DFT results

compound	case	functional	remark	electron effective mass [m₀]
ordered SnS1.5Se0.5	2D slab	GGA-PBE	doubtful	0.37